Within PBEsol, the Ti2PtSi2(100) surface [P4/mbm, No. 127] (slab thickness = 9.3 Å) is found to have a surface energy σ of 2.3 J/m^2.
A Nb_Zr center (18-fold site) in Zr2Co12P7 [P-6, No. 174] (sublattice concentration 1/4) was studied in MACE-MPA-0 (machine-learned potential), where its ΔE_sub equals 1.5 eV.
ScHfCoCu [F-43m, No. 216] was studied in PBEsol, where its density of states within about 0.4 eV of the Fermi energy equals 0.774 states/eV per atom, its spin polarization near E_F equals -0.41 % and its maximum atom-resolved spin moment equals 0.077 μB.
Within PBEsol, a neutral v_Y center (next to 2 Pd and 6 Rh) in Y6Rh5Pd [Cmmm, No. 65] (pure-element reservoirs, 36-atom supercell) is found to have a defect formation energy of 3.2 eV.
Within r2SCAN, YScNb2O8 [P2] is found to have a directionally averaged hole effective mass (harmonic mean) of 1.848 m₀.
Within HSE06, Bi3As5Te6 [Pm, No. 6] is found to have an E_form of 0.0 eV atom⁻¹.
A P_C center (site 2 of 4) in Hf5Ti2C7 [C2/m, No. 12] (sublattice concentration 1/21) was studied in r2SCAN+SOC, where its density of states within about 0.4 eV of the Fermi energy equals 0.131 states/eV per atom.
Within HSEsol, BaPt2As2 [I4/mmm, No. 139] is found to have a density of states within about 0.4 eV of the Fermi energy of 0.383 states/eV per atom.
Within PBEsol, KNaTeBr6 [P312] is found to have a bulk modulus B_0 of 9 GPa.
A Sn_Ga center (next to 12 Ga) in HfGa7 [Fm-3m, No. 225] (sublattice concentration 1/28) was studied in PBEsol, where its density of states within about 0.4 eV of the Fermi energy equals 0.474 states/eV per atom.
Within PBEsol, Al substituting for Sn (site 5 of 5) in Y2Rh3Sn5 [P21] (1 in 20) is found to have a ΔE_sub of 0.2 eV.
A two-dimensional crystal of CuAsF5 [C2/c, No. 15] (1L) was studied in LDA (remark: not the ground state), where its maximum atom-resolved spin moment equals 0.000 μB.
K3HSe2O8 [C2/m, No. 12] was studied in PBEsol, where its ω_max(Γ) of the simulation cell equals 1537 cm-1.
RhPt2B [Pmmn] was studied in SevenNet-l3i5 (machine-learned potential), where its E_form equals -0.2 eV atom⁻¹.
The (110) surface of FeIr2Rh [Pmm2] (8.7 Å film) was studied in r2SCAN (remark: not the ground state), where its density of states within about 0.2 eV of the Fermi energy equals 1.110 states/eV per atom, its spin polarization near E_F equals -2.93 % and its maximum atom-resolved spin moment equals 3.269 μB.
the Co4PtNi(110) surface [Pmm2, No. 25] (slab thickness = 8.2 Å) was studied in PBEsol, where its surface energy σ equals 2.2 J/m^2.